hexagonal ordered AlIn0.5Ga0.5S3 in P-6m2, no. 187 by DFT-PBEsol (remark: doubtful: the gap is so narrow that the bands may be inverted) => mean electron effective mass 0.08 electron masses
hexagonal In2PI in P-6m2, no. 187, pressure: 1 GPa by rev-vdW-DF2 (remark: doubtful) => mean electron effective mass 1.44 electron masses